Computed values

1. La2IrPt3Ga4 (P-4m2): DFT (r2SCAN) interband imaginary permittivity ε″ at 3 eV 9.3, interband imaginary permittivity ε″ at 5 eV 8.0
2. Mn2TaGe (I4/mmm): DFT (r2SCAN) interband imaginary permittivity ε″ at 0.5 eV 62, interband imaginary permittivity ε″ at 0.75 eV 46, interband imaginary permittivity ε″ at 1 eV 38, interband imaginary permittivity ε″ at 1.25 eV 38, interband imaginary permittivity ε″ at 1.5 eV 37, interband imaginary permittivity ε″ at 2 eV 26
3. LiRh4In3 (I4/mmm): DFT (r2SCAN) interband imaginary permittivity ε″ at 3 eV 10, interband imaginary permittivity ε″ at 5 eV 4.9
4. MoCo2Pt (I-4m2): DFT (r2SCAN) interband imaginary permittivity ε″ at 0.5 eV 68, interband imaginary permittivity ε″ at 0.75 eV 51, interband imaginary permittivity ε″ at 1 eV 46, interband imaginary permittivity ε″ at 1.25 eV 43, interband imaginary permittivity ε″ at 1.5 eV 40, interband imaginary permittivity ε″ at 2 eV 34
5. TaFeCoNi (Pmmm): DFT (r2SCAN) interband imaginary permittivity ε″ at 0.5 eV 27, interband imaginary permittivity ε″ at 0.75 eV 26, interband imaginary permittivity ε″ at 1 eV 24, interband imaginary permittivity ε″ at 1.25 eV 26, interband imaginary permittivity ε″ at 1.5 eV 34, interband imaginary permittivity ε″ at 2 eV 38
6. Ti2Co2PdAl5 (P4/mbm): DFT (r2SCAN) interband imaginary permittivity ε″ at 0.5 eV 49, interband imaginary permittivity ε″ at 0.75 eV 41, interband imaginary permittivity ε″ at 1 eV 48, interband imaginary permittivity ε″ at 1.25 eV 39, interband imaginary permittivity ε″ at 1.5 eV 33, interband imaginary permittivity ε″ at 2 eV 19
7. Mg2Pd4In3 (P-3m1): DFT (r2SCAN) interband imaginary permittivity ε″ at 0.5 eV 38, interband imaginary permittivity ε″ at 0.75 eV 14, interband imaginary permittivity ε″ at 1 eV 7.0, interband imaginary permittivity ε″ at 1.25 eV 4.9, interband imaginary permittivity ε″ at 1.5 eV 3.0, interband imaginary permittivity ε″ at 2 eV 5.0
8. Sc6Ni16Al7 (Fm-3m): DFT (r2SCAN) interband imaginary permittivity ε″ at 0.5 eV 122, interband imaginary permittivity ε″ at 0.75 eV 47, interband imaginary permittivity ε″ at 1 eV 25, interband imaginary permittivity ε″ at 1.25 eV 23, interband imaginary permittivity ε″ at 1.5 eV 25, interband imaginary permittivity ε″ at 2 eV 16
9. Zr2NbGe (P4/mmm): DFT (r2SCAN) interband imaginary permittivity ε″ at 3 eV 17, interband imaginary permittivity ε″ at 5 eV 9.1
10. Ni4PdAl5 (P4/mmm): DFT (r2SCAN) interband imaginary permittivity ε″ at 3 eV 12, interband imaginary permittivity ε″ at 5 eV 8.8
11. CaCuIn (Pnma): DFT (r2SCAN) interband imaginary permittivity ε″ at 0.5 eV 43, interband imaginary permittivity ε″ at 0.75 eV 43, interband imaginary permittivity ε″ at 1 eV 40, interband imaginary permittivity ε″ at 1.25 eV 32, interband imaginary permittivity ε″ at 1.5 eV 27, interband imaginary permittivity ε″ at 2 eV 21
12. ScMg5Ag6 (Immm): DFT (r2SCAN) interband imaginary permittivity ε″ at 3 eV 5.1, interband imaginary permittivity ε″ at 5 eV 3.3
13. AgTe (C2/m): r2SCAN+rVV10 interband imaginary permittivity ε″ at 0.5 eV 11, interband imaginary permittivity ε″ at 0.75 eV 16, interband imaginary permittivity ε″ at 1 eV 14, interband imaginary permittivity ε″ at 1.25 eV 9.8, interband imaginary permittivity ε″ at 1.5 eV 8.6, interband imaginary permittivity ε″ at 2 eV 7.9
14. Ba2LaPd4Sn3 (P-4m2): DFT (r2SCAN) interband imaginary permittivity ε″ at 0.5 eV 56, interband imaginary permittivity ε″ at 0.75 eV 33, interband imaginary permittivity ε″ at 1 eV 26, interband imaginary permittivity ε″ at 1.25 eV 24, interband imaginary permittivity ε″ at 1.5 eV 19, interband imaginary permittivity ε″ at 2 eV 11
15. Pd5Bi2 (Cccm): DFT (r2SCAN) interband imaginary permittivity ε″ at 3 eV 12, interband imaginary permittivity ε″ at 5 eV 6.5
16. SrMg9Pd2 (I4_1/amd): DFT (r2SCAN) interband imaginary permittivity ε″ at 3 eV 5.9, interband imaginary permittivity ε″ at 5 eV 2.2